compound	symmetry	case	functional	κ_L along a in a single 100 nm grain [W/m-K]	b-axis lattice thermal conductivity of a single 100 nm grain [W/m-K]	single-grain lattice thermal conductivity κ_l (c axis, 100 nm grain) [W/m-K]
La3ScO6	Cmc21	at 300 K	DFT (r2SCAN)	1.9	1.6	2.5